First-principles data

The (100) facet of Ba2HgSbBi (Cmc2_1) (slab thickness = 9.8 Å) was studied in WC (remark: doubtful: it includes the strain energy of another functional's geometry), where its E_surf equals 0.56 J/m².